Computed values

## Ga₂B₂P₃Sb (R3m)
PET-MAD-S 1.6 (machine-learned potential) results
elastic stiffness coefficient c44: 58.68 GPa
Poisson's ratio (Hill): 0.221
Vickers hardness (empirical model): 10.51 GPa
polycrystalline longitudinal sound velocity: 6.593 km s⁻¹
aggregate shear-wave velocity VS: 3.945 km s⁻¹
θD from the mean sound velocity: 501.1 K

## SrNiTeO₆ (P312)
MACE-MPA-0+D3(BJ) (machine-learned potential) results
elastic stiffness coefficient c44: 37.33 GPa
Poisson's ratio (Hill): 0.311
polycrystalline longitudinal sound velocity: 5.565 km s⁻¹
aggregate shear-wave velocity VS: 2.913 km s⁻¹
θD from the mean sound velocity: 409.1 K

## In₆C₃N₂ (R3̄m)
MACE-MPA-0 (machine-learned potential) results
elastic stiffness coefficient c44: 27.00 GPa
Poisson's ratio (Hill): 0.325
polycrystalline longitudinal sound velocity: 4.574 km s⁻¹
aggregate shear-wave velocity VS: 2.330 km s⁻¹
θD from the mean sound velocity: 302.1 K

## Ga₃AlBAs₅ (R3m)
PBEsol results
elastic stiffness coefficient c44: 41.54 GPa
Poisson's ratio (Hill): 0.253
Vickers hardness (empirical model): 6.841 GPa
polycrystalline longitudinal sound velocity: 5.266 km s⁻¹
aggregate shear-wave velocity VS: 3.028 km s⁻¹
θD from the mean sound velocity: 363.5 K

## fcc Ir (Fm3̄m)
LDA results
elastic stiffness coefficient c44: 296.1 GPa
Poisson's ratio (Hill): 0.256
polycrystalline longitudinal sound velocity: 5.606 km s⁻¹
aggregate shear-wave velocity VS: 3.211 km s⁻¹
θD from the mean sound velocity: 442.2 K
experimental value: C44 256 GPa (single crystal, 300 K), Poisson's ratio 0.26 (fcc, 298 K, annealed), longitudinal speed of sound 5.38 km/s (298 K), transverse speed of sound 3050 m/s (fcc), Debye temperature 420 K (calorimetric, limit T to 0 K)

## MgHg₄Zn₃Te₈ (P3m1)
PET-MAD-S 1.6 (machine-learned potential) results
elastic stiffness coefficient c44: 11.49 GPa
Poisson's ratio (Hill): 0.343
polycrystalline longitudinal sound velocity: 3.047 km s⁻¹
aggregate shear-wave velocity VS: 1.490 km s⁻¹
θD from the mean sound velocity: 156.0 K

## La₂HfRh₄Sn₃ (P4̄m2)
PET-MAD-S 1.6 (machine-learned potential) results
elastic stiffness coefficient c44: 17.10 GPa
Poisson's ratio (Hill): 0.399
polycrystalline longitudinal sound velocity: 3.826 km s⁻¹
aggregate shear-wave velocity VS: 1.569 km s⁻¹
θD from the mean sound velocity: 189.4 K

## CsNa₂P (R3̄m)
PET-OMat-S (machine-learned potential) results
elastic stiffness coefficient c44: 3.98 GPa
Poisson's ratio (Hill): 0.237
polycrystalline longitudinal sound velocity: 3.030 km s⁻¹
aggregate shear-wave velocity VS: 1.780 km s⁻¹
θD from the mean sound velocity: 181.6 K

## EuAg₂GeSi (I4mm)
PET-OMat-S (machine-learned potential) results
elastic stiffness coefficient c44: 44.72 GPa
Poisson's ratio (Hill): 0.272
polycrystalline longitudinal sound velocity: 3.940 km s⁻¹
aggregate shear-wave velocity VS: 2.205 km s⁻¹
θD from the mean sound velocity: 267.2 K

## Zr₄GaSiC₂ (P6̄m2)
SevenNet-l3i5 (machine-learned potential) results
elastic stiffness coefficient c44: 85.77 GPa
Poisson's ratio (Hill): 0.279
polycrystalline longitudinal sound velocity: 6.203 km s⁻¹
aggregate shear-wave velocity VS: 3.433 km s⁻¹
θD from the mean sound velocity: 445.1 K

## ZrPt₆Al (P4/mmm)
MACE-MPA-0 (machine-learned potential) results
elastic stiffness coefficient c44: 109.0 GPa
Poisson's ratio (Hill): 0.335
polycrystalline longitudinal sound velocity: 4.561 km s⁻¹
aggregate shear-wave velocity VS: 2.272 km s⁻¹
θD from the mean sound velocity: 302.2 K

## Ni₂AgAl₄ (R3m)
EAM (force field) results
remark: doubtful: it relaxed to a cell whose proportions differ from the given one's by over 8%
elastic stiffness coefficient c44: 33.14 GPa
Poisson's ratio (Hill): 0.337
polycrystalline longitudinal sound velocity: 5.351 km s⁻¹
aggregate shear-wave velocity VS: 2.650 km s⁻¹
θD from the mean sound velocity: 357.1 K

## Nb₂Ti₃V₄ (P3̄m1)
SevenNet-l3i5 (machine-learned potential) results
remark: doubtful: it relaxed to a cell whose proportions differ from the given one's by over 8%
elastic stiffness coefficient c44: 31.00 GPa
Poisson's ratio (Hill): 0.417
polycrystalline longitudinal sound velocity: 5.305 km s⁻¹
aggregate shear-wave velocity VS: 2.003 km s⁻¹
θD from the mean sound velocity: 270.8 K

## Mg₂ScN (R3̄m)
PBEsol results
elastic stiffness coefficient c44: 14.78 GPa
Poisson's ratio (Hill): 0.313
polycrystalline longitudinal sound velocity: 6.132 km s⁻¹
aggregate shear-wave velocity VS: 3.197 km s⁻¹
θD from the mean sound velocity: 411.8 K

## RbK4CuBi2 (R-3m)
PBEsol+D3 results
elastic stiffness coefficient c44: -1.79 GPa

## MgTi3Co4 (R-3m)
EAM (force field) results
elastic stiffness coefficient c44: 26.39 GPa
Poisson's ratio (Hill): 0.404
polycrystalline longitudinal sound velocity: 5.307 km s⁻¹
aggregate shear-wave velocity VS: 2.132 km s⁻¹
θD from the mean sound velocity: 292.1 K